First-principles data

Compound	Symmetry	Functional	Formation energy [eV/atom]
triclinic C10H12N4O5S	#1	rVV10	-0.41
triclinic B2GaInP4	#1	MACE-MPA-0 (machine-learned potential)	-0.04
tetragonal CdS4Sn4Te	#87	GGA-PBEsol	-0.40
tetragonal MgSe5Sr4	#139	MACE-MPA-0 (machine-learned potential)	-1.85
cubic Cd3MgTe4	#215	GGA-PBEsol	-0.49
TaZrSe2	P63/mmc	rev-vdW-DF2	-0.54
tetragonal Nb5Te2	#139	rev-vdW-DF2	-0.23
rhombohedral Cr3Ge2V3	#155	r²SCAN+rVV10	-0.24